Computed values

GGA-PBEsol gives Al4 As1 Ga2 N5 [Cm] a mean density of states in a window of roughly ±0.4 eV centred on E$_{F}$ of 0.048 states/eV per atom, a Voigt–Reuss–Hill shear modulus of 76.28 GPa, an E$_{VRH}$ of 196.6 GPa, a ν$_{VRH}$ of 0.289, a Vickers hardness H$_{V}$ from an empirical formula of 11.52 GPa and an isotropic aggregate V$_{P}$ of 7.644 km/s.
WC predicts that Co2HfGa [P4/mmm] has a mean density of states in a window of roughly ±0.4 eV centred on E$_{F}$ of 0.736 states/eV per atom.
r²SCAN gives ZrPtPdIn [Imm2] a mean density of states in a window of roughly ±0.4 eV centred on E$_{F}$ of 0.547 states/eV per atom and a Γ-point frequency of the computational cell's topmost phonon branch of 187.5 1/cm.
r²SCAN predicts that Ga4AsBi3 [I-42m] has a mean density of states in a window of roughly ±0.4 eV centred on E$_{F}$ of 0.059 states/eV per atom.
HSE06 gives Cu10 In1 Sn1 [C2/m] (under biaxial strain of -2.4% in the (010) plane, other dimensions fixed) (remark: doubtful) a mean density of states in a window of roughly ±0.4 eV centred on E$_{F}$ of 0.210 states/eV per atom.
HSE06 gives Al2 Nb1 Ti1 [Pmn2$_{1}$] a mean density of states in a window of roughly ±0.4 eV centred on E$_{F}$ of 0.465 states/eV per atom, a Voigt–Reuss–Hill shear modulus of 83.98 GPa, an E$_{VRH}$ of 210.4 GPa, a Γ-point frequency of the computational cell's topmost phonon branch of 375.1 1/cm, a ΔE$_{mix}$ vs. Pnma TiAl and Pnma NbAl of -11.82 meV per atom and a ν$_{VRH}$ of 0.253.
HSE12 predicts that PdPt7Si4 [I-42m] has a mean density of states in a window of roughly ±0.4 eV centred on E$_{F}$ of 0.195 states/eV per atom.
HSE06 predicts that rock-salt vanadium(IV) carbide has a mean density of states in a window of roughly ±0.4 eV centred on E$_{F}$ of 0.407 states/eV per atom and a Γ-point frequency of the computational cell's topmost phonon branch of 667.9 1/cm.
AM05 predicts that As1 Pd1 Sr1 [Cmcm] (remark: doubtful) has a mean density of states in a window of roughly ±0.4 eV centred on E$_{F}$ of 0.620 states/eV per atom.
GGA-PBEsol predicts that Pt9CdIn2 [P-3m1] has a mean density of states in a window of roughly ±0.4 eV centred on E$_{F}$ of 0.737 states/eV per atom.
WC predicts that Al3 Ir1 Ta2 [P6$_{3}$/mmc] has a mean density of states in a window of roughly ±0.4 eV centred on E$_{F}$ of 0.519 states/eV per atom.
GGA-PBEsol predicts that CoIn4 [I4/mmm] has a mean density of states in a window of roughly ±0.4 eV centred on E$_{F}$ of 0.790 states/eV per atom and a Γ-point frequency of the computational cell's topmost phonon branch of 206.0 1/cm.
r²SCAN+rVV10 predicts that In3 Ni3 Rh3 Sc1 Y2 [Imm2] (biaxially strained by -0.5% in the (010) plane) has a mean density of states in a window of roughly ±0.4 eV centred on E$_{F}$ of 0.619 states/eV per atom, a strain energy per atom of 0.541 meV per atom and a mean in-plane stress σ$_{∥}$ (positive = tensile) of -1.085 GPa.
LDA gives Sr3CeHg4 [Im-3m] a mean density of states in a window of roughly ±0.4 eV centred on E$_{F}$ of 1.721 states/eV per atom, a spin polarization near E$_{F}$ of 51.35 % and a largest atomic spin magnetic moment of 0.875 Bohr magnetons.
rev-vdW-DF2 predicts that Nb3 Pt2 Ta5 [Amm2] has a mean density of states in a window of roughly ±0.4 eV centred on E$_{F}$ of 1.026 states/eV per atom.
LDA predicts that Ba1 Cl1 N2 Sr1 [P$\bar{1}$] has a mean density of states in a window of roughly ±0.4 eV centred on E$_{F}$ of 0.418 states/eV per atom.